With HSE06 (partly with r²SCAN force constants) + T-matrix and Boltzmann transport, we obtain for a Sc-for-C substitution (Sc_C) in β-SiC (1E20 defects/cm3 of charge +1, Sc shifted off its lattice site (interstitial-like, adjacent vacancy), phonon scattering by carriers not included) (remark: the same calculation in r2SCAN missed its lab check on dopants that give free carriers; the defect's scattering is probably a little low; from a small supercell, whose images affect the defect strongly) a mean phonon-defect scattering rate (2 THz) of 0.56 ns⁻¹, a mean phonon-defect scattering rate (3 THz) of 3.5 ns⁻¹, a mean phonon-defect scattering rate (4 THz) of 16 ns⁻¹, a mean phonon-defect scattering rate (6 THz) of 270 ns⁻¹, a mean phonon-defect scattering rate (8 THz) of 260 ns⁻¹ and a mean phonon-defect scattering rate (12 THz) of 210 ns⁻¹.

Calculations on a N-for-O substitution (N_O) in β-Ga2O3 (N off-center from the threefold O site adjoining two tetrahedrally coordinated Ga, charge state +1, at 1×10²⁰ defects cm⁻³, excluding scattering by free carriers) with r²SCAN + T-matrix and Boltzmann transport (remark: this method missed its lab check on dopants that give free carriers; the defect's scattering is probably a little low) yield a mean phonon-defect scattering rate (1.5 THz) of 0.81 ns⁻¹, a mean phonon-defect scattering rate (2 THz) of 3.9 ns⁻¹, a mean phonon-defect scattering rate (3 THz) of 15 ns⁻¹, a mean phonon-defect scattering rate (4 THz) of 63 ns⁻¹ and a mean phonon-defect scattering rate (6 THz) of 79 ns⁻¹.